Calculated properties

In experiments on GeSe (Pnma), the formation enthalpy is -50.3 kJ/mol (298.15 K, fluorine combustion calorimetry). With r²SCAN+rVV10, we obtain for GeSe in #194 (remark: doubtful: it includes the strain energy of another functional's geometry) a ΔHf of -0.06 eV per atom.

With DFT (PBE), we obtain for 15R-ZnS in R3m (-0.5% uniaxial strain along [1-100]) a mean strain normal to the load axis of 0.141 %.

Calculations on TiSi in #65 (uniaxial [010] strain of +2%, laterally clamped) with MACE-MPA-0 (machine-learned potential) yield a lowest zone-center optical phonon frequency (negative if imaginary) of 132.8 cm^-1.

Calculations on Sr3Si2P4 in #15 (at the lattice parameters of Sr3Si2As4) with SevenNet-l3i5 (machine-learned potential) yield a lowest zone-center optical phonon frequency (negative if imaginary) of 34.62 cm^-1.

Calculations on Sr3Sc3In2C2 in #115 with PET-OMat-S (machine-learned potential) (remark: without LO-TO splitting) yield a highest optical phonon frequency at Γ of 482 cm^-1.

Calculations on In2GaP3 in I-4m2 with DFT (PBEsol) yield a bulk elastic modulus of 72 GPa.

With DFT (PBE), we obtain for Ba2ZrHfO6 in #123 a ΔHf of -3.34 eV per atom.

Calculations on Zn2STe in #156 ((11-20) plane strained biaxially by -2.25%) with DFT (r2SCAN) yield a calculated min. direct gap of 0.708 eV.